HSE06 with spin-orbit coupling run on TiAl4C4 in No. 164 finished: E_inv (HSE06, negative for inverted bands) = 0.23 eV, E_g (HSE06+SOC) = 0.00 eV, HSE06 topological band gap = 0.00 eV
HSE06 with spin-orbit coupling run on HfS3 in P21/m finished: E_inv (HSE06, negative for inverted bands) = 2.36 eV, E_g (HSE06+SOC) = 1.94 eV, HSE06 topological band gap = 0.00 eV